Computed values

| Crystal | Space group | Functional | Energy of formation [eV/atom] |
|---|---|---|---|
| Sr4Bi2O | I4mm | r2SCAN+rVV10 | -1.74 |
| triclinic copper magnesium vanadium oxide Cu3MgV4O14 | P1, No. 1 | r2SCAN+U+rVV10 | -1.98 |
| Cu2HgSnSe2S2 | C2 | r2SCAN meta-GGA | -0.36 |
| Sr14Nb6O29 | P1 | r2SCAN+rVV10 | -3.16 |
| tetragonal cobalt silicide CoSi4 | I4/mmm, No. 139 | r2SCAN meta-GGA | -0.11 |
| Fe5Ir7 | I-4m2 | r2SCAN meta-GGA | -0.08 |
| Ba2VN3 | Cmce | r2SCAN meta-GGA | -1.30 |
| Nd2O2Te | I4/mmm | HSE06 hybrid DFT | -3.06 |